Computed values

CoPt2NiAl4 (I4mm), (001) biaxial strain, ε = +2% by LDA => D(E) averaged from about 0.2 eV below to about 0.2 eV above EF 0.561 states/eV per atom, DOS spin polarization near EF -1.24 %, maximum site-projected spin moment 0.237 μB
TaWS2Se2 (P3m1), +2.4% biaxial strain in the (0001) plane, other dimensions held by r2SCAN+D3(BJ) => D(E) averaged from about 0.2 eV below to about 0.2 eV above EF 0.413 states/eV per atom, strain energy 17.80 meV per atom, ⟨σ∥⟩ (tension positive) 5.747 GPa
tin triphosphide (R-3m) by WC => D(E) averaged from about 0.2 eV below to about 0.2 eV above EF 0.239 states/eV per atom
HfWSiPd (Pmmm) by r2SCAN+SOC => D(E) averaged from about 0.2 eV below to about 0.2 eV above EF 0.521 states/eV per atom